* H interstitial near the polar-face interfaces of SiO₂ on 4H-SiC, model 3, 4H-SiC (0001) Si-face/SiO₂, interface 1, 4.9 Å into the 4H-SiC, charge +1 bonded to 1 C and 1 Si, charge -1 bonded to 3 Si: HISS (remark: one site in one model; shallow levels aren't counted) stable charge with the Fermi level at the VBM of 4H-SiC 1 e, stable charge with the Fermi level at the CBM of 4H-SiC -1 e